First-principles data

## 4H-carborundum, Si-site vacancy paired with Cl incorporated on the C sublattice, 4H polytype, charge +1, spin 1, on the hexagonal site of Si and the quasi-cubic site of C, about Cs symmetry, nucleus: Si with 4 C at 1.82 to 1.91 Å, 4.52 Å from the atom with the most spin
HSE06 results
N↑ − N↓ in the atom's Voronoi cell: 0.015 electrons
s-orbital spin population in the atom's PAW sphere: -0.002 electrons
site-projected net spin of p character (PAW sphere): -0.002 electrons
atomic d spin population ρd (PAW sphere): 0.009 electrons

## diamond cubic elemental silicon [Fd-3m, #227], substitutional Zn dopant paired with a substitutional Ge dopant, charge 0, spin 1, about Cs symmetry, nucleus: Si with 3 Si at 2.33 to 2.35 Å and 1 Zn at 2.44 Å, 3.92 Å from the atom with the most spin, mean of 2 alike
DD-PBE0 on HSE06 geometries results
remark: the ground state is unsure
N↑ − N↓ in the atom's Voronoi cell: 0.193 electrons

## m-hafnium(IV) oxide, H interstitial paired with La incorporated on the Hf sublattice, charge -1, spin 1/2, about C1 symmetry, nucleus: Hf with 7 O at 2.03 to 2.26 Å and 1 H at 2.37 Å, with the most spin
HSE06 results
remark: this charge is never the stable one
N↑ − N↓ in the atom's Voronoi cell: 0.318 electrons
s-orbital spin population in the atom's PAW sphere: 0.002 electrons
site-projected net spin of p character (PAW sphere): 0.003 electrons
atomic d spin population ρd (PAW sphere): 0.281 electrons